Calculations on Nb2CSb2 [R-3m] with r2SCAN+rVV10 yield a resistivity times mean free path along worst axis of 143 ×10⁻¹⁶ Ω m².
With r2SCAN meta-GGA, we obtain for Y6Co2Cu [Immm] a volume of 24.3 Å³ per atom.